| Formula | System | Theory | Remark | Result |
|---|---|---|---|---|
| amorphous mixed oxide of indium, gallium and zinc in the atomic proportions 4:1:1 | O atom (bonded to 4 In; 2.76 Å from the defect) at an O vacancy (charge +2; the missing O was bonded to 3 In; nearest metals In at 2.3 Å, In at 2.5 Å, In at 2.8 Å, In at 3.0 Å and In at 3.1 Å) | HSE06 on r2SCAN geometries | such values missed their lab check; a learned potential made the glass | ¹⁷O NMR quadrupolar coupling parameter C_Q 3.17 MHz |
| amorphous mixed oxide of indium, gallium and zinc in the atomic proportions 3:2:1 | O atom (bonded to 2 In and 2 Zn; to 3 In and 2 Zn without the defect; 2.54 Å from the defect) at an O vacancy holding one H (charge +1; as H on metal; the missing O was bonded to 1 In, 1 Ga and 1 Zn; nearest metals Ga at 1.8 Å, Zn at 1.9 Å, In at 2.3 Å, Ga at 3.2 Å and Ga at 3.5 Å) | r2SCAN meta-GGA | such values missed their lab check; a learned potential made the glass | ¹⁷O NMR quadrupolar coupling parameter C_Q -1.58 MHz; η (EFG) 0.72 |
| amorphous Ga-Zn mixed oxide with a molar Ga-to-Zn ratio of 1:2 | O atom (bonded to 1 Ga and 3 Zn at 1.86 to 2.16 Å) (the higher in coupling of 2 such), defect-free, quenched sample 4 | r2SCAN with semicore states | such values missed their lab check; a learned potential made the glass | ¹⁷O NMR quadrupolar coupling parameter C_Q 3.19 MHz |
| a-InGaZnO4 cooled at a rate of 3 × 10¹² K/s | O atom (bonded to 1 In and 3 Zn; 3.88 Å from the defect) at interstitial H (charge -1; as H on metal; nearest metals Ga at 1.8 Å, In at 1.9 Å, Ga at 2.6 Å, In at 2.8 Å and Zn at 3.5 Å) | r2SCAN meta-GGA | such values missed their lab check; a learned potential made the glass; usually not the lowest form at this charge; includes a lasting rearrangement of the glass | ¹⁷O NMR quadrupolar coupling parameter C_Q 1.33 MHz; η (EFG) 0.50 |
| amorphous In-Zn mixed oxide with a molar In-to-Zn ratio of 1:5 | O atom (bonded to 1 In and 3 Zn; 3.15 Å from the defect) at interstitial H (charge -1; as a hydroxyl; nearest metals Zn at 2.3 Å, Zn at 2.5 Å, Zn at 2.5 Å, Zn at 2.5 Å and In at 2.8 Å) | LAK on r2SCAN geometries | such values missed their lab check; a learned potential made the glass; it may ionize in a larger cell; metals trap two of the electrons, and in HSE06 such forms are almost never as stable as charge +1; includes a lasting rearrangement of the glass | ¹⁷O NMR quadrupolar coupling parameter C_Q 1.12 MHz |
| amorphous Ga-Zn mixed oxide with a molar Ga-to-Zn ratio of 2:1 | O atom (bonded to 2 Ga and 1 Zn at 1.84 to 1.91 Å), defect-free, quenched sample 8 | r2SCAN with semicore states | such values missed their lab check; a learned potential made the glass | ¹⁷O NMR quadrupolar coupling parameter C_Q 5.02 MHz |
| Ga2O3 in the amorphous state | O atom (bonded to 3 Ga at 1.89 to 2.14 Å), defect-free, quenched sample 5 | LAK on r2SCAN geometries | such values missed their lab check; a learned potential made the glass | ¹⁷O NMR quadrupolar coupling parameter C_Q 4.70 MHz |
| amorphous mixed oxide of indium, gallium and zinc in the atomic proportions 2:1:3 | O atom (neighbours Zn at 1.92 Å (which has 4 O), Ga at 2.07 Å (5 O), Zn at 2.24 Å (5 O), In at 2.30 Å (5 O), In at 2.34 Å (5 O); 2.88 Å from the defect) at an O vacancy (charge +2; the missing O was bonded to 3 In and 1 Zn; nearest metals In at 2.3 Å, In at 2.3 Å, In at 2.4 Å, Zn at 2.8 Å and Zn at 3.3 Å) | LAK on r2SCAN geometries | such values missed their lab check; a learned potential made the glass | ¹⁷O NMR quadrupolar coupling parameter C_Q -1.00 MHz; η (EFG) 0.66 |
| amorphous Ga-Zn mixed oxide with a molar Ga-to-Zn ratio of 1:5 | O atom (bonded to 4 Zn; 3.19 Å from the defect) at interstitial H (charge +1; as a hydroxyl; nearest metals Zn at 2.4 Å, Ga at 2.5 Å, Zn at 2.6 Å, Zn at 2.6 Å and Zn at 2.8 Å) | HSE06 on r2SCAN geometries | such values missed their lab check; a learned potential made the glass; includes a lasting rearrangement of the glass | ¹⁷O NMR quadrupolar coupling parameter C_Q 2.75 MHz |
| amorphous In-Ga-Zn oxide (In:Ga:Zn = 2:3:1) | O atom (bonded to 1 In, 2 Ga and 1 Zn at 1.87 to 2.32 Å), defect-free, quenched sample 3 | r2SCAN with semicore states | such values missed their lab check; a learned potential made the glass | ¹⁷O NMR quadrupolar coupling parameter C_Q 2.63 MHz |
| amorphous In-Ga oxide (In:Ga = 1:1) | O atom (neighbours Ga at 1.84 Å (which has 4 O), In at 2.09 Å (4 O), In at 2.15 Å (6 O); 3.58 Å from the defect) at an O vacancy holding one H (charge -1; as H on metal; the missing O was bonded to 4 In; nearest metals In at 2.0 Å, In at 2.1 Å, In at 2.3 Å, In at 2.4 Å and In at 3.8 Å) | LAK on r2SCAN geometries | such values missed their lab check; a learned potential made the glass; it may ionize in a larger cell; metals trap two of the electrons, and in HSE06 such forms are almost never as stable as charge +1 | ¹⁷O NMR quadrupolar coupling parameter C_Q 3.83 MHz; η (EFG) 0.42 |
| amorphous In-Ga oxide (In:Ga = 2:1) | O atom (bonded to 4 In at 2.13 to 2.23 Å), defect-free, quenched sample 8 | LAK on r2SCAN geometries | such values missed their lab check; a learned potential made the glass | ¹⁷O NMR quadrupolar coupling parameter C_Q -1.53 MHz |